DFT results

[1-100]-tilt symmetric grain boundary on (22-43) in hcp-Hf | PBEsol with spin–orbit coupling + Landauer transport (remark: the same calculation in r2SCAN missed its lab check) | area-normalized resistance 2.34 fΩ m² | electron reflection coefficient R (mean) 55.0 % | area-normalised Landauer conductance, G/A 0.2346 ×10¹⁵ S/m²
short-circuited capacitor of orthorhombic Pca2_1 Hf0.5Zr0.5O2(001) with TaN(001) electrodes, 8 cation layers, ordered alloy, rock-salt TaN strained to match the film, abrupt interfaces, single domain, polarization referenced to cubic fluorite | PBEsol on r2SCAN+rVV10 geometries (remark: the same calculation in HSE06 missed its lab check; the electrode is strained by up to 6.9%) | n-type Schottky barrier with polarisation pointing towards the interface 0.83 eV